At the harmonic transition-state theory on rev-vdW-DF2 level, CH3CHCH2* → CH2CHCH2* + H* on Si-terminated IrSi(011) (b < a < c) with 15.3 Si nm⁻² preadsorbed (surface cell area 1.57 nm²) (remark: this method missed its lab check on clean surfaces' barriers; the barrier may be too high, as the path starts above the reactants' lowest state; the layer is metastable) shows a reactive sticking coefficient at 300 °C (log10) of -2.4.
According to harmonic transition-state theory on r2SCAN+rVV10//rev-vdW-DF2, the reaction HCOOH* → CHOH* + O* on Mo(110) precovered with 2.7 CH2CHCH2 per nm² (1.12 nm² cell) (remark: the same calculation in rev-vdW-DF2 missed its lab check on clean surfaces' barriers; any barrier to entering the layer is left out) has a decadic logarithm of the reactive sticking coefficient at 300 °C in the absence of blocking by the layer of 0.0.